At the r²SCAN + T-matrix and Boltzmann transport level, Er at the C position in 4H-SiC in P6_3mc (erbium shifted off the quasicubic carbon position in the 4H phase, net charge +2, 1 unpaired electron, scattering by free carriers omitted, mean over crystal directions) (remark: this method missed its lab check on dopants that give free carriers; the defect's scattering is probably a little low; leaves out scattering by the defect's spin or reorientation) shows a lattice thermal conductivity at 300 K for a defect concentration of 1 × 10¹⁷ cm⁻³ of 420 W m⁻¹ K⁻¹, a κL at 300 K with 1 × 10¹⁸ defects/cm³ of 373 W m⁻¹ K⁻¹, a phonon thermal conductivity at 300 K and a defect density of 1 × 10¹⁹ cm⁻³ of 237 W m⁻¹ K⁻¹ and a phonon thermal conductivity at 300 K and a defect density of 1 × 10²⁰ cm⁻³ of 86.2 W m⁻¹ K⁻¹.
According to PBEsol on r²SCAN geometries, an intrinsic-type stacking fault lying on (111) in substitutionally disordered ZB-Zn₀.₈₃₃Be₀.₁₆₇Se (no solute redistribution) (remark: the same calculation in r2SCAN missed its lab check) has a stacking-fault energy γSF of 19.8 mJ/m².
According to scalar-relativistic r²SCAN, an isolated neutral Zn–Cs atom pair (spin-polarized (unrestricted), lowest state found) has an expectation value of the S² operator with the atoms 3.5 Å apart of 0.75 and an expectation value of the S² operator with the atoms 3.75 Å apart of 0.75.
At the r²SCAN+rVV10 level, an unsupported 8-cation-layer slab model of the (011̄2) surface of α-Al₂O₃ (corundum, R3̄c) (hkl in the 4.8 × 4.8 × 13.0 Å cell setting, 2 H₂O/24 Å² adsorbed on each face) (remark: not checked against measurements) shows an avg. bond length of surface O (CN = 3) of 1.88 Å, a Bader partial charge averaged over surface oxygen atoms bridging 3 cations of -1.63 e, an avg. bond length of surface O (CN = 4) of 1.92 Å, a Bader partial charge averaged over surface oxygen atoms bridging 4 cations of -1.68 e, an average metal–OH bond length of surface μ_1-OH of 1.83 Å and a mean Bader charge qB of surface OH ligands bound to 1 metal centre of -0.79 e.
According to rev-vdW-DF2 on r²SCAN+rVV10 geometries, the reaction Si-N + H2S → Si-SH + H-N of one molecule with one Si-N bond in amorphous Si3N4 (at one 1.78 Å bond picked for a low transition state, with the attacked Si bonded to 4 N, and the leaving N to 3 Si at angles of 116° and 125° to the bond) (remark: the same calculation in r2SCAN+rVV10 missed its lab check on reaction energies; a learned potential made the glass; other bonds change too; the molecule splits at another bond first; the attacked bond doesn't fully break) has an energy of reaction from the separated gas molecule and glass, negative when energetically favored of 2.51 eV.
According to harmonic transition-state theory on rev-vdW-DF2, the elementary step Mo((CH₃)₃CN)_ad → Mo_ad + (CH₃)₃CN_ad on silicon-terminated Mo₃Si(110) (remark: this method missed its lab check on barriers) has a log10(k1/s⁻¹), forward step, T = 200 °C of 1.2, a log10(k1/s⁻¹), forward step, T = 300 °C of 3.2, a log10(k1/s⁻¹), forward step, T = 400 °C of 4.6 and a log10 of the site-normalized backward rate constant in s⁻¹ at unit coverages, 300 °C of 6.8.
According to ωB97M-V//ωB97X-D3(BJ), gaseous Si(nBu)F2 (name: butyldifluorosilicon) has a positive-ion energy change on relaxing from the neutral's geometry of -1.51 eV and an energy of the optimised anion relative to the vertically formed anion of -0.69 eV.
At the HSE06 level, interstitial O in amorphous In-Ga-Zn-O with an In:Ga:Zn atomic ratio of 2:1:1 (at a site where it rests at charge 0 as a peroxide ion, with O bonded to Ga at 1.87 Å, In at 2.22 Å, and O bonded to Zn at 2.12 Å, In at 2.13 Å, In at 2.50 Å) (remark: a learned potential made the glass; not checked against measurements, and a related check on crystals missed; a single hole may be bound too weakly; one site in one model; includes a lasting rearrangement of the glass) shows an effective correlation energy U of -0.62 eV.
According to PBEsol, the W self-adatom on the (321) face of BCC W (supercell enlarged to 144 sites, unreconstructed) (remark: the same calculation in r2SCAN missed its lab check; a lower path may exist) has a migration energy Em for motion across [1̄11] of 2.30 eV.
According to r²SCAN+rVV10, the reaction MoOCl4 → MoOCl3* + Cl* at a full inhibitor layer of aniline (bound by aniline → C6H6N* + ½ H2; 2.6 per nm²) on clean Mo(110) surface (1.54 nm² surface unit cell) (remark: not checked against measurements; the inhibitors move aside, over an unknown barrier; the top may be a constrained point on the way into the layer) has a transition-state energy relative to the separated reactants of -0.69 eV.
At the r²SCAN level, Ruᵢ in m-HfO₂ (lowest formation energy configuration for each q) (remark: not checked against measurements) shows a lowest eigenvalue of the elastic dipole tensor in charge state 0 (positive for lattice expansion) of 5.5 eV, a middle principal value of the elastic dipole tensor Pij at q = 0 (positive = expands the crystal) of 9.5 eV and a maximum eigenvalue of the elastic dipole tensor Pij for q = 0 (positive = expansive) of 22.3 eV.
At the r²SCAN+rVV10//rev-vdW-DF2 level, the dissociation of adsorbed CH₃CH₂C into adsorbed CH₃CHC and H on Rh(111) (remark: not checked against measurements; the slab's lower magnetic state isn't used) shows a ΔE_rxn (species adsorbed separately) of 0.01 eV.
According to rev-vdW-DF2, Al(N(CH3)2)(EtCp) adsorbed on Al/Ni-terminated NiAl(110) (remark: this method missed its lab check) has a reaction energy to form it from solid aluminum and gaseous CH₄, NH₃ and H₂ of 6.39 eV.
At the r²SCAN level, Ru_{Ti} in rock-salt TiC in Fm3̄m (remark: not checked against measurements) shows a triply degenerate eigenvalue of the elastic dipole tensor (> 0 for dilatation of the crystal) of -2.4 eV.
At the r²SCAN + a Boltzmann size-effect model level, orthorhombic Mg₂Cu in Fddd ((001)-oriented top face, current direction [110], single-crystalline, specularity p = 0, setting with a < b < c) (remark: not checked against measurements; its bulk resistivity comes from a calculation that missed its lab check) shows an electrical resistivity at T = 295 K for a square cross-section interconnect line with 5 nm width of 29.9 μΩ cm, an electrical resistivity at T = 295 K for a square cross-section interconnect line with 10 nm width of 18.5 μΩ cm and an electrical resistivity at T = 295 K for a square cross-section interconnect line with 20 nm width of 12.5 μΩ cm.
According to RPBE on r²SCAN geometries, substitutional aluminum on an tantalum site in a-Ta₃₉Al₁₄N₄₇ (averaged over sites) (remark: not checked against measurements; a learned potential made the glass; some hops don't start from their lowest state; sites were chosen for an easy hop of the host's atom) has a dopant–vacancy pair binding energy, adjacent Ta vacancy, positive if attractive of 0.00 eV, a ΔE‡ for the hop into a neighboring Ta vacancy of 0.31 eV and an activation energy of the vacancy hop relative to that of Ta itself (difference in barriers minus vacancy binding) of -1.13 eV.
According to rev-vdW-DF2 on r²SCAN+rVV10 geometries, the reaction Si-N + H2O → Si-OH + H-N of one molecule with one Si-N bond in hydrogenated amorphous silicon carbonitride (SiCN:H) with 39% H (modelled as Si36N22C28H54) (at one 1.72 Å bond picked as typical, with the attacked Si bonded to 4 N, and the leaving N to 3 Si at angles of 120° and 127° to the bond) (remark: the same calculation in r2SCAN+rVV10 missed its lab check on reaction energies; the glass is a bond-switching model; other bonds change too; the attacked bond doesn't fully break) has an energy of reaction from the separated gas molecule and glass, negative when energetically favored of 0.93 eV.
According to HSE06 on r²SCAN geometries, an O atom (bonded to 2 Ga and 1 Zn; 3.85 Å from the defect) at an O vacancy holding one H (charge +1; as H on metal; the missing O was bonded to 1 In, 1 Ga and 1 Zn; nearest metals Zn at 1.9 Å, In at 2.1 Å, Ga at 2.7 Å, Zn at 3.4 Å and Zn at 3.4 Å) in low-density amorphous InGaZnO₄ (5.53 g/cm³) (remark: such values missed their lab check; a learned potential made the glass; includes a lasting rearrangement of the glass) has a ¹⁷O quadrupole coupling constant (C_Q) of 5.43 MHz.
At the RPBE level, an ordered alloy formed by replacing 1 out of every 16 Si atoms with Al in Si in Fd3̄m (neutral Si₁₅Al supercell, space group F4̄3m, uniaxial tension along [111], all other stress components relaxed) (remark: not checked against measurements; earlier instabilities weren't tested) shows an ideal tensile strength σ_ideal at the first Cauchy stress maximum of 17.5 GPa, a critical engineering strain εc at peak tensile stress of 18.6 % and a solute-induced relative change in the host's ideal strength in tension of -4.9 %.
At the ωB97M-V//r²SCAN+rVV10 level, the reaction O-H* + SiPh(OMe)3 → O-Si(OMe)3* + C6H6 (first ligand exchange) on hydroxylated α-cristobalite SiO₂(101) with 4.9 single silanols per nm² (surface cell area 1.63 nm²) (remark: r2SCAN+rVV10 missed its lab check on barriers) shows a forward reaction barrier from the adsorbed state of 1.91 eV, a transition-state energy relative to the separated reactants of 0.74 eV, an Eb,rev referenced to the adsorbed products of 3.02 eV and an overall activation energy, largest rise from any state to a later one, with desorption included of 1.91 eV.
At the r²SCAN-D4/SMD//B3LYP-D4 level, the aqueous cleavage of the Si-O bond of Si(CH2Cl)(OH)2-OSiH3 (a cluster model of a low-k film or a silane's monolayer) by HF (3 additional explicit H₂O, etchant at 1 mol L⁻¹, associative reaction path) (remark: this method missed its lab check; the change with temperature is unreliable) shows a log10 k (Eyring, per bond, k in s⁻¹, 80 °C, 1 M etchant) of 4.4.
According to HSE06-D3//r²SCAN+rVV10, AlMe2(OiPr) adsorbed on hydroxylated wurtzite ZnO(10-10), with 3.0 terminal OH, 3.0 bridging OH and 3.0 H2O per nm² (adsorbed as the whole molecule, 0.75 per square nanometre) (remark: not checked against measurements; counts from the monomer, though the vapour can be largely dimers) has an E_ads (negative for stable adsorption) of -2.18 eV.
According to HSE06 on r²SCAN geometries, an O atom (bonded to 1 Ga and 3 Zn; 2.96 Å from the defect) at an O vacancy (charge +2; the missing O was bonded to 1 In, 1 Ga and 2 Zn; nearest metals Zn at 2.6 Å, Zn at 2.9 Å, Ga at 3.1 Å, In at 3.1 Å and In at 3.4 Å) in amorphous mixed oxide of indium, gallium and zinc in the atomic proportions 3:1:2 (remark: such values missed their lab check; a learned potential made the glass; includes a lasting rearrangement of the glass) has a ¹⁷O quadrupole coupling constant (C_Q) of 3.39 MHz.
According to r²SCAN+rVV10 on rescaled PBEsol geometries, the open step edge parallel to [11̄00] between (0001) terraces of hexagonal Ru in P6₃/mmc (vicinal (112̄8), 5.4 Å terraces, step height 1 ML, no reconstruction, avg. of 2 alternating steps) (remark: this method missed its lab check; run without spin, though a magnetic state lies lower) has a ledge formation energy per edge repeat unit of 1240 meV and a step formation energy β per unit length of 265.1 meV/Å.
At the TASK on r²SCAN+rVV10 geometries level, the Ru/o-Hf₀.₅Zr₀.₅O₂/Ru stack in short circuit ((111)-oriented Pca2_1 film, (0001)-oriented metal) (6 cation planes thick, ordered alloy, hcp Ru strained to fit the film, abrupt single-domain model, polarization counted from cubic fluorite, with 1 O removed for each outermost cation at its top interface) (remark: not checked against measurements; such voltages were far off in lab checks, mostly with the wrong sign) shows a top-minus-bottom electron barrier asymmetry at D = 0, expressed as a voltage of -0.44 V.
At the PW6B95-D3(BJ)//ωB97X-D3(BJ) level, the gas-phase reaction CH3CH2OH + Si(NH2)(OSiH3)3 → NH3 + Si(OSiH3)3(OCH2CH3) (second reactant: a molecular model of an amino group on oxide; surface modeled: silicon oxynitride) (remark: not checked against measurements) shows a reaction enthalpy ΔHr (298 K) of -50.8 kJ mol⁻¹.
According to RPBE, Cl-for-Al substitution at the Σ5 (310)[001] symmetric tilt grain boundary in RhAl of CsCl type (solute concentration at the boundary of 1 atom/0.84 nm²) (remark: not checked against measurements; the solute relaxes over 1 Å off that site) has a minimum segregation energy over all sites, relative to a substitutional site in bulk RhAl (negative if bound) of -1.90 eV.
According to PBEsol on HSE06 geometries, C_{O} in monoclinic ZrO₂ in P2₁/c (charge +2, spin 1, on the O site with 3 Zr at a mean 2.09 Å, about C1 symmetry, nucleus: Zr with 6 O at 2.03 to 2.32 Å and 1 C at 2.44 Å, 2.44 Å from the atom with the most spin) (remark: this charge is never the stable one; the ground state is unsure) has a ⁹¹Zr nuclear quadrupole coupling constant (NQCC) of -33.2 MHz and a spin-up minus spin-down electron count in the atom's Voronoi cell of 0.090 electrons.
According to r²SCAN ΔSCF on HSE06 geometries, a C atom (bonded to 4 Si at 1.87 to 1.94 Å; 1.4 Å into the 4H-SiC from the interface at the Si face (0001) of 4H-SiC) in a stack of SiO₂/4H-SiC structure (polar faces) after nitridation (remark: atoms' shifts narrowly missed their lab check; one small model of the interface) has a carbon 1s binding energy minus its average over the interior of the 4H-SiC of 0.05 eV.
At the r²SCAN+rVV10 level, layered hexagonal (held flat) AlN with Li on 4.17% of the cation sites and V on 4.17% of the cation sites (stress-free, one quasi-random Al44Li2V2N48 cell) shows an effective coordination number of nitrogen of 4.6 and a mean bond length around N of 1.941 Å.
At the transition-state theory with Eckart tunneling on CCSD(T)//ωB97X-D3(BJ) level, the protolytic elimination of HF from TaF₅ + CH₃OH to form Ta(CH₃O)F₄ in the gas phase (remark: the same calculation in ωB97M-V missed its lab check on rates; overstated, as the saddle lies below the reactants; its basis overbinds saddles with such heavy atoms, so the barrier is probably too low) shows a log₁₀[k∞(100 °C)/(cm³ molec⁻¹ s⁻¹)] of -12.3, a log₁₀[k∞(200 °C)/(cm³ molec⁻¹ s⁻¹)] of -12.6, a log₁₀[k∞(300 °C)/(cm³ molec⁻¹ s⁻¹)] of -12.8 and a log₁₀[k∞(400 °C)/(cm³ molec⁻¹ s⁻¹)] of -12.9.
At the LDA level, tetragonal (P42/nmc) Hf0.25Zr0.75O2 with uncompensated vacancies on 1.56% of the O sites (stress-free, one quasi-random Zr24Hf8O63 cell) (remark: not checked against measurements) shows a shortest pseudocubic lattice parameter of 5.022 Å, an intermediate pseudocubic lattice parameter of 5.022 Å and a length of the longest pseudocubic cell edge of 5.105 Å.